crystal, space group, case, functional, result
Au3Cu3Sn2, Amm2, +4.5% uniaxial strain along [100], DFT (PBEsol), DOS within ~0.2 eV of E_F 0.277 states/eV per atom; σ_uniaxial (tensile > 0) 1.597 GPa
BaSr2Ti3O9, P-3m1, biaxially strained by -1% in the (11-20) plane, rigid-ion Morse (force field), strain energy 2.762 meV per atom; mean in-plane stress σ_∥ (positive = tensile) -3.641 GPa